Computed values

crystal & symmetry & case & method & remark & formation energy E$_{f}$ [eV] \\
\hline
MgY$_{2}$Pd$_{3}$Al$_{4}$ & P$\bar{4}$m2 & point defect Kr$_{\mathrm{i}}^{0}$, 30-atom simulation cell, with respect to the elemental phases & PBEsol & - & 4.7 \\
Zr$_{5}$TiN$_{6}$ & P$\bar{3}$m1 & point defect V$_{\mathrm{N}}^{0}$ (site 2 of 3), 36-atom simulation cell, with respect to the elemental phases & MACE-MPA-0 (machine-learned potential) & - & 2.6 \\
Mo$_{3}$VS$_{4}$Te$_{4}$ & Imm2 & point defect Te$_{\mathrm{Mo}}^{0}$ (3-fold site), 24-atom simulation cell, with respect to the elemental phases & HSE06 & doubtful: it includes the strain energy of another functional's geometry & 5.0 \\
Sr4Pt3Ga & Pmm2 & neutral Ga-on-Pt antisite (next to 2 Ga), 32-atom cell, from the pure elements & PBEsol & - & 1.1 \\
AgCu$_{7}$ & Cmmm & point defect Ag$_{\mathrm{Cu}}^{0}$ (site 2 of 3), supercell of 32 atoms, under copper-rich conditions & r2SCAN & - & 0.0 \\
Cr$_{4}$GeSe$_{8}$ & F$\bar{4}$3m & point defect Se$_{\mathrm{i}}^{0}$, 26-atom simulation cell, with respect to the elemental phases & LDA & doubtful: it includes the strain energy of another functional's geometry & 0.9 \\
Ti$_{5}$Al$_{11}$ & P4mm & point defect V$_{\mathrm{Al}}^{0}$ (site 5 of 7), supercell of 32 atoms, under titanium-rich conditions & optB86b-vdW & doubtful: it includes the strain energy of another functional's geometry & 1.8 \\
Ga$_{4}$NP$_{2}$Sb & Pmm2 & point defect V$_{\mathrm{Sb}}^{0}$, 32-atom simulation cell, with respect to the elemental phases & optPBE-vdW & doubtful: it includes the strain energy of another functional's geometry & -0.9 \\